First-principles data

CrFeAl (No. 156)
functional: r²SCAN
atomic volume: 12.8 Å³ per atom

NdNi2SbO6 (Pnma)
functional: r2SCAN+U+rVV10
atomic volume: 11.5 Å³ per atom

Nb$_2$Ni$_3$P$_4$ (No. 62)
functional: r2SCAN+rVV10
atomic volume: 13.3 Å³ per atom

CuLa2SiN4 (P1, triclinic)
functional: r²SCAN
atomic volume: 14.9 Å³ per atom

CuZn$_2$O$_3$ (No. 115)
functional: r²SCAN
atomic volume: 11.5 Å³ per atom

BiPtTiO$_6$ (No. 147)
functional: r2SCAN+rVV10
atomic volume: 12.1 Å³ per atom

MgRu2Te5 (Pmn21)
functional: r2SCAN+rVV10
atomic volume: 24.6 Å³ per atom

Cu$_5$BO$_3$Se (No. 1)
functional: r2SCAN+rVV10
atomic volume: 13.2 Å³ per atom